Calculated properties

## CuAgCaSi₂ (space group F222, #22)
BEEF-vdW results
DOS near EF (about ±0.4 eV): 0.313 states/eV per atom

## ordered ZrTaSi₀.₅Ge₀.₅ (space group Imma, #74), +2% biaxial strain parallel to (001)
DFT-LDA results
DOS near EF (about ±0.4 eV): 0.484 states/eV per atom

## AlMgB₄ (space group P6/mmm, #191), (2+2) SL
r2SCAN meta-GGA results
DOS near EF (about ±0.4 eV): 0.109 states/eV per atom

## ZnV₂Nb₃ (space group Cmmm, #65)
DFT (PBEsol) results
DOS near EF (about ±0.4 eV): 1.169 states/eV per atom
arithmetic mean of the Voigt and Reuss shear moduli: 44.29 GPa
Young's modulus (Voigt–Reuss–Hill average): 122.8 GPa
ω_max(Γ) of the simulation cell: 265.2 cm-1
enthalpy of mixing ΔH_mix from the Cmmm end members V₅Zn and Nb₅Zn: 38.67 meV/atom
VRH Poisson's ratio: 0.386

## fcc elemental silver
MS2 results
DOS near EF (about ±0.4 eV): 0.261 states/eV per atom
direction-averaged Drude plasma frequency: 9.209 eV
bulk resistivity × MFP, directional mean: 8.391 10⁻¹⁶ Ω m²
expt.: plasma energy 9.12 eV (Drude model)

## AgPtC₄N₄ (space group Cmcm, #63), lattice fixed to that of NiAgC₄N₄
DFT (PBEsol) results
DOS near EF (about ±0.4 eV): 0.278 states/eV per atom

## ordered TiS₀.₄Se₁.₂Te₀.₄ (space group P3m1, #156), +2% biaxial strain parallel to (0001)
r2SCAN+SOC results
DOS near EF (about ±0.4 eV): 0.412 states/eV per atom

## Sn₄Co (space group Ccce, #68)
r2SCAN meta-GGA results
DOS near EF (about ±0.4 eV): 0.419 states/eV per atom

## ZnAu₂Y₃ (space group P4/mmm, #123)
r2SCAN+SOC results
DOS near EF (about ±0.4 eV): 0.609 states/eV per atom

## B1 hafnium monocarbide
DFT (PBEsol) results
DOS near EF (about ±0.4 eV): 0.145 states/eV per atom

## ordered Hf₀.₂₅Zr₀.₇₅Se₁.₅Te₀.₅ (space group P3m1, #156), -0.75% biaxial strain parallel to (0001)
rev-vdW-DF2 results
DOS near EF (about ±0.4 eV): 0.241 states/eV per atom

## Lu2AlSn3O6 (space group C2/m)
MS-PBEl results
DOS near EF (about ±0.4 eV): 0.124 states/eV per atom

## IrRuSc₂ (space group Cmmm, #65)
r2SCAN meta-GGA results
DOS near EF (about ±0.4 eV): 0.468 states/eV per atom

## BiY₆O₁₂ (space group R3̄, #148), -0.8% strain applied along the [0001] axis
r2SCAN-L results
DOS near EF (about ±0.4 eV): 0.605 states/eV per atom

## niobium disulphide (space group P6₃/mmc, #194), lattice fixed to that of NbSe₂
r2SCAN+D3(BJ) results
DOS near EF (about ±0.4 eV): 0.644 states/eV per atom

## HgMg₆O₇ (space group I4/mmm, #139)
r2SCAN meta-GGA results
DOS near EF (about ±0.4 eV): 0.025 states/eV per atom

## In₂ScTe₂S₂ (space group Cm, #8)
TM results
DOS near EF (about ±0.4 eV): 0.330 states/eV per atom

## Bi₄Zr₄Ag₃Zn (space group I4mm, #107), lattice fixed to that of Mg₃ZnZr₄Bi₄
r2SCAN meta-GGA results
DOS near EF (about ±0.4 eV): 0.762 states/eV per atom

## ordered MgMnSi₀.₅Ge₀.₅ (space group Imma, #74)
r2SCAN+rVV10 results
remark: not the ground state
DOS near EF (about ±0.4 eV): 0.491 states/eV per atom
spin polarisation near the Fermi level: -2.99 %
maximum spin magnetic moment on a single atom: 3.376 μ_B
enthalpy of mixing ΔH_mix from the P4/nmm end members MgMnSi and MgMnGe: 7.433 meV/atom

## CuCo₂Pt₆W₃ (space group Cmmm, #65)
r2SCAN meta-GGA results
DOS near EF (about ±0.4 eV): 0.597 states/eV per atom
spin polarisation near the Fermi level: -27.02 %
ω_max(Γ) of the simulation cell: 235.7 cm-1
maximum spin magnetic moment on a single atom: 2.096 μ_B
enthalpy of mixing ΔH_mix from the P4/mmm end members WPt₂Cu and WPt₂Co: -1.167 meV/atom

## Zr₃Hf₃C (space group P1, #1)
r2SCAN+SOC results
DOS near EF (about ±0.4 eV): 0.799 states/eV per atom
enthalpy of mixing ΔH_mix from the P3̄1m end members Hf₆C and Zr₆C: 1.739 meV/atom

## Ni₂Ta₃ (space group I4/mmm, #139)
HSE06 hybrid DFT results
DOS near EF (about ±0.4 eV): 0.519 states/eV per atom

## IrTaZr₂ (space group Cmmm, #65)
LDA (VWN) results
DOS near EF (about ±0.4 eV): 0.925 states/eV per atom

## Ni₃Ru₃WMo₂Nb₃ (space group P1̄, #2)
vdW-DF2 results
DOS near EF (about ±0.4 eV): 0.799 states/eV per atom

## SiSeSF₅ (space group Cm, #8)
r2SCAN+D3(BJ) results
DOS near EF (about ±0.4 eV): 0.122 states/eV per atom
ω_max(Γ) of the simulation cell: 824.2 cm-1

## AgSbSn (space group Pmc21)
TM results
DOS near EF (about ±0.4 eV): 0.406 states/eV per atom

## ordered VTe₀.₅Se₁.₅ (space group P3̄m1, #164)
HSE06+D3(BJ) results
DOS near EF (about ±0.4 eV): 0.225 states/eV per atom
spin polarisation near the Fermi level: 34.73 %
maximum spin magnetic moment on a single atom: 1.593 μ_B

## SnCu₄Mg₄Sb₃ (space group P4̄3m, #215)
DFT (PBEsol) results
DOS near EF (about ±0.4 eV): 0.235 states/eV per atom
ω_max(Γ) of the simulation cell: 240.9 cm-1
enthalpy of mixing ΔH_mix from the F4̄3m end members MgCuSn and MgCuSb: -1.092 meV/atom

## Ni₄Ca₂B₄ON (space group Cmmm, #65)
BEEF-vdW results
DOS near EF (about ±0.4 eV): 0.400 states/eV per atom

## Ti3PtSe8 (space group P-3m1)
r2SCAN+D3(BJ) results
DOS near EF (about ±0.4 eV): 0.293 states/eV per atom

## ordered ScP₀.₂₅As₀.₂₅Sb₀.₅ (space group P2/m, #10)
vdW-DF-cx results
DOS near EF (about ±0.4 eV): 0.246 states/eV per atom

## ordered Zr₁.₅Ti₀.₅VC₃ (space group P3m1, #156), lattice fixed to that of Ta₃TiV₂C₆
vdW-DF-C09 results
DOS near EF (about ±0.4 eV): 0.328 states/eV per atom